First-principles data

## carbon (C) (Fd-3m, no. 227), chlorine substitutional (Cl_C), q = -1, 2 unpaired spins
DFT (PBEsol) results
remark: from a small supercell, whose images affect the defect strongly; the force constants are rough
stretching force constant between chlorine and each of its 2 nearest carbon atoms: 7.4 eV/Å²
Cl–C stretching force constant for the 3rd to 4th nearest C atoms: 10.3 eV/Å²